Calculated properties

HBr adsorbed on fluorinated anatase TiO$_{2}$(001) with 4.7 terminal F per nm² (0.78 intact molecules per nm²) was studied in r²SCAN+rVV10 (remark: the real surface's reconstruction is left out), where its shortest bond from adsorbate Br to surface Ti equals 2.71 Å, its d$_{min}$(H···F) for Br-H···F hydrogen bonds donated by the adsorbate equals 1.54 Å and its largest change in Br–H bond distance upon adsorption equals 0.075 Å.